Task: estimate the r²SCAN+U result for CaNiO$_{3}$ (R-3c).
Answer: CIE L* 68, a* (CIELAB colour) -1, b* -6 and colour coordinate C* (CIELAB) 6

Q: What does r2SCAN give for Sc6CN2S3 (C2/m)?
A: The CIE L* is 56, the a* (CIELAB colour) is -8, the b* is -8 and the colour coordinate C* (CIELAB) is 12.

Task: estimate the r2SCAN result for Ca2Pd2Cu (C2/c).
Answer: CIE L* 75, a* (CIELAB colour) 4, b* 2 and colour coordinate C* (CIELAB) 5

Task: estimate the r2SCAN result for Y4Rh7Sb6 (Im-3m).
Answer: CIE L* 76, a* (CIELAB colour) 0.00, b* 7 and colour coordinate C* (CIELAB) 7